DFT results

Crystal  System  Method  Remark  Result
the aqueous cleavage of the Ge-N bond of GeF3-NHGe(OH)3 (a cluster model of the oxidised surface of a nitride of Ge) by OH⁻  3 further explicit waters, etchant at 1 mol/L, associative path  ωB97M-V/C-PCM//B3LYP-D4  this method missed its lab check; in ωB97M-V/SMD it lies below a neighboring minimum, so is no barrier from that side  Gibbs energy of the second transition state relative to the separated reactants (2 H transfers, 25 °C) -52.4 kJ/mol; Gibbs energy of the third transition state relative to the separated reactants (Ge-O forms, 25 °C) -102.1 kJ/mol
HF2⁻ attack on a Ge(OGeH3)2(OH)-OGeH3 cluster representing GeO2 with Ge–O bond rupture in aqueous medium  3 further explicit waters, etchant at 1 mol/L, associative path  ωB97M-V/C-PCM//B3LYP-D4  this method missed its lab check; the vibrations don't confirm a saddle  Gibbs energy of the second transition state relative to the separated reactants (H transfer, 25 °C) 11.6 kJ/mol
the aqueous oxidation of the In-P bond of In(OH)2(H2O)-PH2 (a cluster model of InP) by H2O2  6 further explicit waters, etchant at 1 mol/L, multistep oxidation  ωB97M-V/C-PCM//B3LYP-D4  this method missed its lab check; probably too high, as this functional overestimates saddles with a long O-O bond; includes the metal's uptake of water; the metal may hold too few waters  Gibbs energy of the second transition state relative to the separated reactants (P-O forms, In-P breaks and O-O breaks, 25 °C) 89.3 kJ/mol
Ge-O bond breaking by HF(aq) in GeO2 modeled as a Ge(OH)3-OGe(OH)3 cluster  2 further explicit waters, etchant at 1 mol/L, associative path  r2SCAN-D4/SMD//B3LYP-D4  this method missed its lab check; in ωB97M-V/SMD it lies below a neighboring minimum, so is no barrier from that side  Gibbs energy of the second transition state relative to the separated reactants (H transfer, 25 °C) 3.9 kJ/mol